Calculations on Ba₂O₆TaTi (P4/mmm) (-1.2% (100) biaxial strain) with MACE-MPA-0 (machine-learned potential) yield a strain energy per atom of 3.529 meV atom⁻¹ and a mean in-plane stress (negative in compression) of -3.499 GPa.
Calculations on In2GaAlO6 (R3) (-1.6% biaxial strain in the (0001) plane) with MACE-MPA-0 (machine-learned potential) yield a strain energy per atom of 6.889 meV atom⁻¹ and a mean in-plane stress (negative in compression) of -6.277 GPa.
Calculations on Al₂InSb₃ (P1) (uniaxial strain ε = +1.5% along [001]) with PET-OMAD-S (machine-learned potential) yield a strain energy per atom of 1.392 meV atom⁻¹ and a uniaxial stress σ (positive in tension) of 0.977 GPa.
With DFT (r2SCAN), we obtain for AsF₆Li (R3̄) (-0.8% (0001) biaxial strain) (remark: doubtful: the pseudopotential, basis or grid may have caused an error) a strain energy per atom of 0.657 meV atom⁻¹ and a mean in-plane stress (negative in compression) of -0.378 GPa.
Calculations on MgCdZn2O4 (P3m1) (-1.5% biaxial strain in the (0001) plane, other dimensions held) with PET-OMAD-S (machine-learned potential) yield a strain energy per atom of 4.862 meV atom⁻¹ and a mean in-plane stress (negative in compression) of -4.189 GPa.
With PBEsol+D3(BJ), we obtain for Al₄As₃P (Pmm2) (-0.8% (001) biaxial strain) a strain energy per atom of 0.970 meV atom⁻¹ and a mean in-plane stress (negative in compression) of -0.906 GPa.
With DFT (r2SCAN), we obtain for HfWO4 (Pc) (+6.75% shear strain between [001] and [010]) a strain energy per atom of 18.68 meV atom⁻¹ and a shear stress σ_s of 7.978 GPa.
Calculations on HfO₄Sn (Cmmm) (uniaxial strain ε = +1% along [100]) with DFT (PBE) yield a strain energy per atom of 1.114 meV atom⁻¹ and a uniaxial stress σ (positive in tension) of 3.102 GPa.